Calculations on an O atom (neighbours In at 2.09 Å (which has 5 O), In at 2.13 Å (5 O), In at 2.20 Å (6 O), In at 2.28 Å (5 O)) in In-Zn-O in the amorphous phase (In:Zn at. ratio 5:1) (melt-quench model no. 2, without defects, 1 eV smearing, energy calibration from the experimental ZnO peak position) with r2SCAN with half a core hole (remark: such values missed their lab check; a learned potential made the glass) yield an onset of the O K-edge absorption (where the cross-section reaches 0.25 Mb) of 531.23 eV, a centroid of the O K-edge absorption (over 528 to 548 eV) of 538.53 eV, a peak energy of the O K-edge absorption (1st of 2 peaks) of 533.0 eV and a peak energy of the O K-edge absorption (2nd of 2 peaks) of 539.1 eV.
With LAK with a full core hole on r2SCAN geometries, we obtain for an O atom (neighbours Ga at 1.79 Å (which has 4 O), Zn at 2.01 Å (5 O), In at 2.06 Å (5 O)) in amorphous In-Ga-Zn oxide (In:Ga:Zn = 3:2:1) (defect-free, quenched sample 6, 1 eV broadening, energy scale calibrated to ZnO's measured peak) (remark: such values missed their lab check; a learned potential made the glass) an onset of the O K-edge absorption (where the cross-section reaches 0.25 Mb) of 531.90 eV, a centroid of the O K-edge absorption (over 528 to 548 eV) of 538.57 eV, a peak energy of the O K-edge absorption (1st of 4 peaks) of 533.9 eV, a peak energy of the O K-edge absorption (2nd of 4 peaks) of 537.1 eV, a peak energy of the O K-edge absorption (3rd of 4 peaks) of 540.2 eV and a peak energy of the O K-edge absorption (4th of 4 peaks) of 546.1 eV.
Calculations on an O atom (neighbours Ga at 1.81 Å (which has 4 O), Ga at 1.95 Å (5 O), In at 2.22 Å (6 O); 2.66 Å from the defect) at an O vacancy (charge 0; the missing O was bonded to 1 In and 3 Ga; nearest metals Ga at 1.6 Å, Ga at 1.7 Å, Ga at 2.3 Å, In at 2.7 Å and Ga at 3.2 Å) in In-Ga-O in the amorphous phase (In:Ga at. ratio 1:2) (spectral broadening 1 eV, measured ZnO peak used as the energy calibration standard) with r2SCAN with a full core hole (remark: such values missed their lab check; a learned potential made the glass) yield an onset of the O K-edge absorption (where the cross-section reaches 0.25 Mb) of 531.89 eV, a centroid of the O K-edge absorption (over 528 to 548 eV) of 538.66 eV, a peak energy of the O K-edge absorption (1st of 5 peaks) of 533.0 eV, a peak energy of the O K-edge absorption (2nd of 5 peaks) of 534.5 eV, a peak energy of the O K-edge absorption (3rd of 5 peaks) of 536.2 eV and a peak energy of the O K-edge absorption (4th of 5 peaks) of 539.0 eV.
With r2SCAN with half a core hole, we obtain for an O atom (neighbours Zn at 1.92 Å (which has 4 O), Zn at 1.93 Å (4 O), In at 2.25 Å (5 O), In at 2.58 Å (6 O)) in In-Zn-O in the amorphous phase (In:Zn at. ratio 1:2) (melt-quench model no. 4, without defects, 1 eV smearing, energy calibration from the experimental ZnO peak position) (remark: such values missed their lab check; a learned potential made the glass) an onset of the O K-edge absorption (where the cross-section reaches 0.25 Mb) of 530.94 eV, a centroid of the O K-edge absorption (over 528 to 548 eV) of 538.56 eV, a peak energy of the O K-edge absorption (1st of 3 peaks) of 534.6 eV, a peak energy of the O K-edge absorption (2nd of 3 peaks) of 537.7 eV and a peak energy of the O K-edge absorption (3rd of 3 peaks) of 545.2 eV.
Calculations on an O atom (neighbours Ga at 1.86 Å (which has 4 O), Ga at 1.87 Å (4 O), Zn at 1.96 Å (4 O)) in amorphous Ga-Zn oxide (Ga:Zn = 1:2) (defect-free, quenched sample 5, 1 eV broadening, energy scale calibrated to ZnO's measured peak) with r2SCAN with half a core hole (remark: such values missed their lab check; a learned potential made the glass) yield an onset of the O K-edge absorption (where the cross-section reaches 0.25 Mb) of 532.67 eV, a centroid of the O K-edge absorption (over 528 to 548 eV) of 539.22 eV, a peak energy of the O K-edge absorption (1st of 2 peaks) of 534.2 eV and a peak energy of the O K-edge absorption (2nd of 2 peaks) of 538.8 eV.
With r2SCAN with a full core hole, we obtain for an O atom (neighbours Ga at 1.86 Å (which has 4 O), In at 2.10 Å (5 O), In at 2.13 Å (6 O)) in amorphous In-Ga-Zn oxide (In:Ga:Zn = 2:2:1) (defect-free, quenched sample 5, 1 eV broadening, energy scale calibrated to ZnO's measured peak) (remark: such values missed their lab check; a learned potential made the glass) an onset of the O K-edge absorption (where the cross-section reaches 0.25 Mb) of 531.73 eV, a centroid of the O K-edge absorption (over 528 to 548 eV) of 538.74 eV, a peak energy of the O K-edge absorption (1st of 3 peaks) of 534.7 eV, a peak energy of the O K-edge absorption (2nd of 3 peaks) of 538.0 eV and a peak energy of the O K-edge absorption (3rd of 3 peaks) of 545.0 eV.
With LAK with a full core hole on r2SCAN geometries, we obtain for an O atom (neighbours Ga at 1.83 Å (which has 5 O), In at 2.08 Å (6 O), In at 2.12 Å (5 O)) in amorphous InGaZnO4 quenched at 3 K/ps (melt-quench model no. 5, without defects, 1 eV smearing, energy calibration from the experimental ZnO peak position) (remark: such values missed their lab check; a learned potential made the glass) an onset of the O K-edge absorption (where the cross-section reaches 0.25 Mb) of 531.69 eV, a centroid of the O K-edge absorption (over 528 to 548 eV) of 538.63 eV, a peak energy of the O K-edge absorption (1st of 3 peaks) of 533.7 eV, a peak energy of the O K-edge absorption (2nd of 3 peaks) of 537.8 eV and a peak energy of the O K-edge absorption (3rd of 3 peaks) of 540.0 eV.
With r2SCAN with a full core hole, we obtain for an O atom (neighbours Ga at 1.85 Å (which has 4 O), Ga at 1.91 Å (5 O), Ga at 1.95 Å (5 O)) in Ga-Zn-O in the amorphous phase (Ga:Zn at. ratio 5:1) (melt-quench model no. 5, without defects, 1 eV smearing, energy calibration from the experimental ZnO peak position) (remark: such values missed their lab check; a learned potential made the glass) an onset of the O K-edge absorption (where the cross-section reaches 0.25 Mb) of 532.90 eV, a centroid of the O K-edge absorption (over 528 to 548 eV) of 539.05 eV, a peak energy of the O K-edge absorption (1st of 3 peaks) of 534.9 eV, a peak energy of the O K-edge absorption (2nd of 3 peaks) of 542.6 eV and a peak energy of the O K-edge absorption (3rd of 3 peaks) of 544.6 eV.
With r2SCAN with a full core hole, we obtain for a random O atom in amorphous In-Ga-Zn oxide (In:Ga:Zn = 3:1:2) (defect-free) (remark: such values missed their lab check; a learned potential made the glass) an onset of the O K-edge absorption (where the cross-section reaches 0.25 Mb, with 1 eV broadening, calibrated to ZnO's measured peak, mean over 56 sites) of 531.81 eV, an onset of the O K-edge absorption (where the cross-section reaches 0.25 Mb, with 1 eV broadening, calibrated to ZnO's measured peak, lowest of 56 sites) of 530.92 eV, an onset of the O K-edge absorption (where the cross-section reaches 0.25 Mb, with 1 eV broadening, calibrated to ZnO's measured peak, highest of 56 sites) of 532.91 eV, a scatter (1σ) of the onset of the O K-edge absorption (over 56 sites) of 0.45 eV, an onset of the O K-edge absorption (where the cross-section reaches 0.25 Mb, with 1 eV broadening, calibrated to ZnO's measured peak, mean over the 3 sites where it's bonded to 2 In and 1 Ga) of 531.73 eV and an onset of the O K-edge absorption (where the cross-section reaches 0.25 Mb, with 1 eV broadening, calibrated to ZnO's measured peak, mean over the 4 sites where it's bonded to 2 In, 1 Ga and 1 Zn) of 532.10 eV.
Calculations on an O atom (of a hydroxyl; neighbours Zn at 1.98 Å (which has 4 O), Zn at 2.07 Å (5 O), Zn at 2.40 Å (5 O); H at 0.977 Å; 0.98 Å from the defect) at interstitial H (charge +1; as a hydroxyl; nearest metals Zn at 2.4 Å, Zn at 2.5 Å, Zn at 2.6 Å, Zn at 2.8 Å and Zn at 2.8 Å) in Ga-Zn-O in the amorphous phase (Ga:Zn at. ratio 1:5) (spectral broadening 1 eV, measured ZnO peak used as the energy calibration standard) with r2SCAN with a full core hole (remark: such values missed their lab check; a learned potential made the glass) yield an onset of the O K-edge absorption (where the cross-section reaches 0.25 Mb) of 533.33 eV, a centroid of the O K-edge absorption (over 528 to 548 eV) of 539.50 eV, a peak energy of the O K-edge absorption (1st of 3 peaks) of 535.8 eV, a peak energy of the O K-edge absorption (2nd of 3 peaks) of 542.9 eV and a peak energy of the O K-edge absorption (3rd of 3 peaks) of 546.7 eV.
Calculations on an O atom (neighbours Ga at 1.84 Å (which has 4 O), Ga at 1.86 Å (4 O), Zn at 2.01 Å (5 O)) in amorphous mixed oxide of indium, gallium and zinc in the atomic proportions 2:3:1 (melt-quench model no. 3, without defects, 1 eV smearing, energy calibration from the experimental ZnO peak position) with LAK with a full core hole on r2SCAN geometries (remark: such values missed their lab check; a learned potential made the glass) yield an onset of the O K-edge absorption (where the cross-section reaches 0.25 Mb) of 532.43 eV, a centroid of the O K-edge absorption (over 528 to 548 eV) of 538.80 eV, a peak energy of the O K-edge absorption (1st of 3 peaks) of 534.0 eV, a peak energy of the O K-edge absorption (2nd of 3 peaks) of 537.4 eV and a peak energy of the O K-edge absorption (3rd of 3 peaks) of 544.9 eV.
Calculations on an O atom (of a hydroxyl; neighbours In at 2.21 Å (which has 6 O), In at 2.30 Å (5 O), In at 2.37 Å (6 O); H at 0.970 Å; 0.97 Å from the defect) at interstitial H (charge +1; as a hydroxyl; nearest metals In at 2.6 Å, In at 2.6 Å, In at 2.9 Å, In at 3.4 Å and In at 3.5 Å) in In-Zn-O in the amorphous phase (In:Zn at. ratio 2:1) (spectral broadening 1 eV, measured ZnO peak used as the energy calibration standard) with r2SCAN with half a core hole (remark: such values missed their lab check; a learned potential made the glass) yield an onset of the O K-edge absorption (where the cross-section reaches 0.25 Mb) of 533.37 eV, a centroid of the O K-edge absorption (over 528 to 548 eV) of 539.76 eV, a peak energy of the O K-edge absorption (1st of 4 peaks) of 535.8 eV, a peak energy of the O K-edge absorption (2nd of 4 peaks) of 540.2 eV, a peak energy of the O K-edge absorption (3rd of 4 peaks) of 544.2 eV and a peak energy of the O K-edge absorption (4th of 4 peaks) of 547.2 eV.